At the rev-vdW-DF2 level, an ordered monolayer of the carboxylic acid C7H5F9O2 (R-COOH → RCOO* + ½ H2, R = 1H,1H,2H,2H-perfluorohexyl) on bare Ru(0001) surface (remark: not checked against measurements; a small difference, which magnifies errors) shows a reaction energy per added molecule (on going from 2.27 to 2.65 per nm², negative if favourable) of -1.8 eV and a reaction energy per added molecule (on going from 2.65 to 3.17 per nm², negative if favourable) of -1.7 eV.
According to r²SCAN, a substitutional Se at the N dangling-bond site (two Si neighbours) close to the Si3N4/Al0.25Ga0.75N polar-face interfaces (1.8 Å into the amorphous Si3N4 from interface 2, the N face, (000-1), of Al0.25Ga0.75N against Si3N4) (remark: one site in one model; the glass itself may hold the carrier; the same calculation in HSE06 missed its lab check) has a transition level above valence band of Al0.25Ga0.75N (+1/0) of 0.86 eV.
According to r2SCAN on r2SCAN+rVV10 geometries, 2H-WSe2 (P63/mmc) with Br on 2.08% of the Se sites (6.7×10²⁰ cm⁻³) (bulk layered crystal, periodic array of neutral dopants, at the undoped r2SCAN+rVV10 lattice, no spin-orbit coupling) (remark: not checked against measurements; one dopant per cell can't show mixed charge states) has a number of free electrons per dopant of 1.
According to harmonic transition-state theory on r2SCAN+rVV10//rev-vdW-DF2, the splitting of surface-bound CH3CHCH2 into surface-bound CH2CHCH2 and H on the Al/Co-terminated (110) face of CoAl already carrying 6.6 AlCl adsorbates per square nanometer (0.91 nm² cell) (remark: the same calculation in rev-vdW-DF2 missed its lab check on clean surfaces' barriers; the layer rearranges into a higher form than its reference, and a lower one may exist; the slab's lower magnetic state isn't used) has a log10 of the forward rate constant in s⁻¹ (200 °C) of -0.3, a log10 of the forward rate constant in s⁻¹ (300 °C) of 2.0, a log10 of the forward rate constant in s⁻¹ (400 °C) of 3.7 and a log10 of the reaction probability per collision from the gas (300 °C, if the layer doesn't block it) of -10.3.